{"formula": "B10 Be1 Mn8 O24 Si1 Te2", "sg": "P-4", "case": "transition: Néel", "xc": "r2SCAN+U fit to orders", "mean-field Néel temperature T_N from energy mapping [K]": 62, "paramagnetic Curie temperature θp by total-energy mapping of magnetic orders [K]": -107, "magnon bandwidth W from a fit to the energies of magnetic configurations [meV]": 8, "spin-wave velocity (total-energy mapping) [km s⁻¹]": 1.8}
{"formula": "Ni6Ir", "sg": "C2", "xc": "r²SCAN", "net spin moment [μB/atom]": 0.76}
{"formula": "Co1 Fe1 Ga1", "sg": "P-3m1", "xc": "r²SCAN", "ρ [g/cm³]": 8.54, "ΔE vs. competing phases [meV atom⁻¹]": 75, "cohesive energy of the solid [eV atom⁻¹]": 4.21, "electronic density of states at the Fermi level N(EF) [per eV per atom]": 0.44}
{"formula": "GaTi2SiN5", "sg": "P21/c", "xc": "r²SCAN", "net spin moment [μB/atom]": 0.00}